DFT results

HSE06 gives Ge on Zn's site in zinc-blende ZnSe in F-43m (charge +2) a shortest Ge–Se distance around Ge (×4) of 2.40 Å and a Ge–Se stretching force constant for the 4 nearest Se neighbors of 6.8 eV/Å².